We ran GFN1-xTB (tight binding) on As₂B₆N₃P (No. 8) (remark: doubtful: the cell and its end members may not have kept one structure) and found that its energy relative to the composition-weighted average of B₂NP and B₂NAs in their Cm forms is 8.366 meV per atom.